| Compound | Symmetry | Method | Result |
|---|---|---|---|
| γ-CuTi-type ZrAg | - | PBE | formation energy per atom -0.1 eV per atom |
| (0 1 0)-oriented YTiO₂N surface | #9 | r2SCAN | IP 5.2 eV |
| Ba3Sc2O5S | P4/mmm | PBEsol | formation energy per atom -3.1 eV per atom |
| BaZr₂SeS₃ | #139 | r²SCAN+rVV10 | D_calc 4.81 g/cm3; atomization energy per atom 5.76 eV per atom; density of states at the Fermi level 0.19 per eV per atom |